Computed values

triclinic La8O4Se3S5 (P1) by PBE+D3(BJ) (remark: doubtful: it includes the strain energy of another functional's geometry) → enthalpy of mixing ΔH_mix from the P21/c end members La2OSe2 and La2OS2 10.86 meV per atom